Simulation summary

At the r2SCAN level, the (112̄0) surface plane of intermetallic Co₂Cu₅ [R3̄m, #166] (6.2 Å film) shows an average nearest-neighbor distance of 2.416 Å, an extent of the slab's atomic coordinates along the surface normal of 4.913 Å and a shortest nearest-neighbor distance of 2.321 Å.